Simulation summary

We ran GLLB-SC on HfPtS₄ (P2/m, monoclinic) (-0.8% biaxial strain in the (001) plane) (remark: doubtful: the k-points may have missed a band edge, or a crossing of bands) and found that its electron band mass is 0.41 m_0.
When Ba₂CaWS₆ (I4/m, tetragonal) is calculated with DFT (PBEsol) (remark: doubtful: the gap is so narrow that the bands may be inverted), the electron band mass is 0.38 m_0.
When BaSrTi₂O₆ (P4mm, tetragonal) (+1.5% biaxial strain in the (001) plane) is calculated with DFT (PBEsol), the electron band mass is 0.58 m_0.
When SnSiGeO₆ (P1, triclinic) is calculated with r2SCAN meta-GGA, the electron band mass is 0.48 m_0.
We ran DFT (PBEsol) on K₂WO₄ (C2/m, monoclinic) (+0.8% biaxial strain in the (001) plane) and found that its electron band mass is 0.58 m_0.
We ran DFT-LDA on hexagonal CsMgCl3 (P63/mmc) (+1.5% uniaxial strain along [0001], other dimensions held) and found that its electron band mass is 0.34 m_0.
When Al₂TeSe (R3m, rhombohedral) is calculated with DFT-LDA (remark: doubtful), the electron band mass is 0.37 m_0.
When Al₄TeSeS₂ (P3m1, trigonal) (+3% uniaxial strain along [11-20]) is calculated with r2SCAN+D4, the electron band mass is 0.57 m_0.
When h-BN (P6₃/mmc, hexagonal) (at 1 GPa) is calculated with DFT (PBE), the electron band mass is 0.48 m_0.
When tetragonal SrZrO₃ (I4/mcm, tetragonal) (+1.6% uniaxial strain along [001]) is calculated with BLYP, the electron band mass is 0.72 m_0.
When Ba₃ZrTi₂O₉ (Pmm2, orthorhombic) (at 4 GPa) is calculated with GLLB-SC, the electron band mass is 1.24 m_0.
When Ca₂TiSnO₆ (Pmm2, orthorhombic) is calculated with DFT (PBE) (remark: doubtful), the electron band mass is 1.31 m_0.
When Sn₂GeSiO₈ (C2, monoclinic) is calculated with DFT (PBEsol), the electron band mass is 0.46 m_0.
When Li₂BaTa₂O₇ (I4/mmm, tetragonal) (-1.5% uniaxial strain along [110]) is calculated with r2SCAN meta-GGA, the electron band mass is 0.45 m_0.
We ran TPSS on CdSnO₃ (C2/m, monoclinic) (+1.2% uniaxial strain along [010]) and found that its electron band mass is 0.19 m_0.
We ran DFT (PBE) on GeSiO₄ (C2, monoclinic) (-1.2% uniaxial strain along [100]) and found that its electron band mass is 0.64 m_0.
We ran DFT (PBEsol) on CHf3O8 (R3m) and found that its electron band mass is 0.85 m_0.
We ran DFT (PBE) on clinopyroxene MgGeO₃ (+3% uniaxial strain along [001]) and found that its electron band mass is 0.34 m_0.
When K2TaNbO6 (Pm) (-4.5% biaxial strain in the (001) plane, other dimensions held) is calculated with DFT (PBE) (remark: doubtful), the electron band mass is 0.38 m_0.
We ran PW91 on SnCO₄ (Cc, monoclinic) and found that its electron band mass is 0.66 m_0.
When W3MoO12 (I4mm) (at 6 GPa) is calculated with DFT (PBEsol) (remark: doubtful), the electron band mass is 0.23 m_0.
When BAl₃As₄ (Amm2, orthorhombic) (+3% biaxial strain in the (100) plane, other dimensions held) is calculated with GLLB-SC, the electron band mass is 0.10 m_0.
When a sheet of InGaSSe (+0.5% biaxial strain in its plane) is calculated with DFT-LDA, the electron band mass is 0.19 m_0.
We ran DFT (PBE) on TiSiO₄ (Pmma, orthorhombic) (remark: doubtful) and found that its electron band mass is 1.37 m_0.
We ran DFT (PBEsol) on Mg2HfZrO6 (Fm-3m) and found that its electron band mass is 0.24 m_0.
When YInO₃ (R3c, rhombohedral) is calculated with DFT (PBEsol), the electron band mass is 0.38 m_0.
When rhombohedral Al4C3 (R-3m) (+3% biaxial strain in the (0001) plane, other dimensions held) is calculated with WC (remark: doubtful), the electron band mass is 0.32 m_0.
When Al₄SnO₈ (C2/m, monoclinic) (+1.5% biaxial strain in the (001) plane) is calculated with DFT (PBEsol), the electron band mass is 0.39 m_0.
We ran revPBE+D3(BJ) on Sn₃GeSi₂N₈ (Pm, monoclinic) (+1.5% biaxial strain in the (100) plane, other dimensions held) and found that its electron band mass is 0.22 m_0.
When MgSnAl4O8 (F-43m) is calculated with PBE+D3, the electron band mass is 2.87 m_0.
When Mg4ZnO5 (I4/mmm) is calculated with DFT (PBEsol), the electron band mass is 0.34 m_0.
We ran optB88-vdW on anatase-type SnO₂ (I4₁/amd, tetragonal) and found that its electron band mass is 0.18 m_0. Experiment gives SnO2 (P42/mnm) an electron mass of 0.3 m_e (density-of-states).